| Compound | Case | Functional | Remark | Shortest adsorbate–surface Cl–Ti distance [Å] |
|---|---|---|---|---|
| HCl adsorbed on bare TiN(111), ending in Ti | coverage 1.08 per nm², intact | RPBE | the slab's magnetism is unchecked; at best metastable, as a reacted form is lower in r2SCAN+rVV10 | 2.81 |